DFT results

SevenNet-0 (machine-learned potential) gives Ga2AlN3 (P6_3mc) a c44 of 86.73 GPa.